Calculated properties

| Formula | Symmetry | System | Functional | Density of electronic states g(E) within roughly 0.4 eV on either side of the Fermi level [states/eV per atom] |
|---|---|---|---|---|
| Al2Ni3Ca | P6/mmm | neutral Al_Ni center, cell size N_atoms = 36 | DFT-LDA | 0.485 |